Computed values

compound, case, functional, remark, result
reaction Co(CH3C(CH2)CH3)(tmeda)Cl* → Co(tmeda)Cl* + CH3C(CH2)CH3* on Al/Co-terminated CoAl(110), tmeda: tetramethylethylenediamine, rev-vdW-DF2, this method missed its lab check; a bond is so stretched that an adsorbate may be little more than its pieces, activation energy (E_a) relative to the adsorbed reactant state 0.83 eV
the reaction SiH3N(CH3)2* → SiH2N(CH3)2* + H* on Co/Si-terminated CoSi(100) precovered with 3.4 CO per nm², 1.17 nm² cell, r²SCAN+rVV10//rev-vdW-DF2, the same calculation in rev-vdW-DF2 missed its lab check on clean surfaces' barriers; an adsorbed state may be short-lived; it may split as it lands; the slab's lower magnetic state isn't used, activation energy (E_a) relative to the adsorbed reactant state 0.14 eV
elementary step CH₃CH(CH₃)OH* → CH₃C(CH₃)OH* + H* on the Ru(0001) surface precovered by 1.9 chd nm⁻², "1.59 nm² cell, chd: 1,3-cyclohexadiene", r²SCAN+rVV10//rev-vdW-DF2, the same calculation in rev-vdW-DF2 missed its lab check on clean surfaces' barriers, activation energy (E_a) relative to the adsorbed reactant state 0.76 eV
reaction IrCp(CO)2* → Ir(CO)2* + (Cp)* on Ir(111) precovered with 3.7 NH per nm², 1.61 nm² cell, optB88-vdW//rev-vdW-DF2, "the same calculation in rev-vdW-DF2 missed its lab check on clean surfaces' barriers; an adsorbate's ring lies on the surface, and has nearly left its metal; the layer has a lower arrangement that the search missed; the search may have missed a lower arrangement of the layer", activation energy (E_a) relative to the adsorbed reactant state 0.44 eV
the reaction SiHCH3* → CH3* + SiH* on Si-terminated HfSi(210) (axes b < c < a), -, optB88-vdW//rev-vdW-DF2, the same calculation in rev-vdW-DF2 missed its lab check, activation energy (E_a) relative to the adsorbed reactant state 1.05 eV
CH₃CH₂OH(ad) → CH₃CH₂O(ad) + H(ad) on Cp/Rh(111) (Cp precoverage 1.9 × 10¹⁴ cm⁻²), 1.57 nm² cell, rev-vdW-DF2, this method missed its lab check on clean surfaces' barriers, activation energy (E_a) relative to the adsorbed reactant state 0.63 eV; E_TS − E(separately adsorbed products) 0.81 eV
Ti(CH₃CH(CH₃)O)* → Ti* + CH₃CH(CH₃)O* on Ti₅Si₃(0001) (mixed Si/Ti termination), -, optB88-vdW//rev-vdW-DF2, the same calculation in rev-vdW-DF2 missed its lab check; the program warned about an electronic state, activation energy (E_a) relative to the adsorbed reactant state 0.69 eV
Mo(NH₂)(PF₃)₃* → Mo(NH₂)(PF₃)₂* + PF₃* on the Mo/N-terminated β-Mo₂N(001) surface, -, RPBE//rev-vdW-DF2, further bonds break past the saddle, activation energy (E_a) relative to the adsorbed reactant state 1.35 eV
elementary step TaNI₃* → TaNI₂* + I* on the N-terminated (101̄1) surface of ε-phase TaN, -, optB88-vdW//rev-vdW-DF2, the same calculation in rev-vdW-DF2 missed its lab check; the saddle has no imaginary mode on a rigid slab, activation energy (E_a) relative to the adsorbed reactant state 0.00 eV
reaction Me-amd* → CH3NC(CH3)NCH2* + H* on Al/Cu-terminated η2-CuAl(001) (axes b < c < a), "Me-amd: N,N'-dimethylacetamidinate", rev-vdW-DF2, this method missed its lab check, activation energy (E_a) relative to the adsorbed reactant state 1.68 eV
reaction Mo(N(CH3)2)4* → Mo(N(CH3)2)3* + N(CH3)2* on Si-terminated tetragonal MoSi2(112) precovered with 4.8 CH3 per nm², 1.65 nm² cell, optB88-vdW//rev-vdW-DF2, "the same calculation in rev-vdW-DF2 missed its lab check on clean surfaces' barriers; the surface itself rearranges; the layer rearranges into a higher form than its reference, and a lower one may exist; DFT didn't follow the whole path", activation energy (E_a) relative to the adsorbed reactant state 2.29 eV; energy of the activated complex relative to the reactant in the gas phase 1.27 eV
the reaction COH* → OH* + C* on Al/Ru-terminated RuAl(110), -, RPBE//rev-vdW-DF2, -, activation energy (E_a) relative to the adsorbed reactant state 0.99 eV